DFT results

GGA-PBEsol gives Ni3PdSi4 (space group I4mm) a DOS within ~0.4 eV of EF of 0.297 states/eV per atom and a maximum phonon frequency at Γ (simulation cell) of 413.8 1/cm.
r²SCAN gives O substituting for N (site 2 of 4) in Ga5Al2N7 (space group Imm2) (7.14% O) an a of 3.166 Å, a unit-cell edge length b of 22.18 Å, a c-axis lattice parameter of 4.483 Å, an average distance from the impurity site to the 4 nearest atoms of 2.004 Å and a change in cell volume per atom of 1.274 %.